Simulation summary

At the SevenNet-l3i5 (machine-learned potential) level, Ba2TmCu3O6 [P4/mmm] shows a wavenumber of the lowest-lying optical phonon at the Brillouin zone centre (negative if imaginary) of 46.25 cm⁻¹.
According to LDA, the (110) surface of RhAl4Ge [I41/amd] (8.4 Å film) has a calculated energy band gap of 0.00 eV.
According to r2SCAN+rVV10, mercury replacing zinc (site 1 of 2) in MgCd4Zn2Te7 [Imm2, No. 44] (site fraction 1/4) (remark: doubtful: it includes the strain energy of another functional's geometry) has a substitution energy E_sub of 0.69 eV.
At the r2SCAN+SOC level, Zn2In3 [P4/mbm, No. 127] shows a volume per atom of 21.8 Å3/atom.
According to PBEsol, zinc replacing platinum (site 1 of 3) in Ba2Pt4Ga3Sb [C222, No. 21] (site fraction 1/12) has a density of states within about 0.4 eV of the Fermi energy of 0.421 states/eV per atom.
According to r2SCAN, the (100) surface of ZrRhCuSi2 [I-4m2] (5.6 Å film) has a calculated energy band gap of 0.00 eV.
According to r2SCAN, Rb5SrK2Zn4Ge4 [P1, No. 1] (intermediate pair) has a shortest Sr···Sr pair distance d_min of 4.508 Å.
At the SCAN+rVV10 level, silver replacing gold in Y7Au2Te2 [Imm2, No. 44] (site fraction 1/6) (remark: doubtful: it includes the strain energy of another functional's geometry) shows a substitution energy E_sub of 1.80 eV.
According to r2SCAN+D3(BJ)+SOC, a (10-10)-oriented Y4PdAg2Ga surface [R-3m, No. 166] (d_slab = 5.8 Å) (remark: doubtful: it includes the strain energy of another functional's geometry) has a specific surface energy of 1.39 J/m2.
At the r2SCAN+D3(BJ) level, a neutral sulfur-site vacancy (site 6 of 7) in ZrSn3S7Se [P1, No. 1] (24-atom simulation cell, with respect to the elemental phases) (remark: doubtful: it includes the strain energy of another functional's geometry) shows an E_form of 1.90 eV.
At the PET-MAD-S 1.6+D3(BJ) (machine-learned potential) level, a free-standing 2D crystal of Hf2Sn3S9Se [Cm, No. 8] (2L) shows an energy of cleavage of 0.33 J/m2.
At the HSE06 level, antimony replacing platinum in Pt2B [P6_3/mmc, No. 194] (site fraction 1/16) shows a density of states within about 0.4 eV of the Fermi energy of 0.267 states/eV per atom.